DFT results

Compound & Space group & Case & Theory & Result \\
\hline
ordered In₀.₇₅Al₀.₂₅Sb & Pmm2 & -1.5% (100) biaxial strain & DFT (PBEsol) & energy relative to the unstrained structure 4.817 meV atom⁻¹; average of the two in-plane principal stresses (tension taken as positive) -1.374 GPa \\
Au5 Cu3 Sn8 & C2/m & -0.75% (001) biaxial strain & MACE-MPA-0 (machine-learned potential) & energy relative to the unstrained structure 0.604 meV atom⁻¹; average of the two in-plane principal stresses (tension taken as positive) -0.584 GPa \\
NaLiAu2Ge2 & Imm2 & +0.8% biaxial strain in the (100) plane & PBE+D3 & density of states N(E) averaged over approximately EF ± 0.2 eV 0.267 states/eV per atom \\
Ti3PtSi4 & Pm & +3% biaxial strain in the (001) plane, other dimensions held & DFT (PBEsol) & ⟨dNN⟩ 2.523 angstrom; minimum distance from Pt to its nearest neighbors 2.480 angstrom; distance from platinum to the furthest atom in its first coordination sphere 2.792 angstrom \\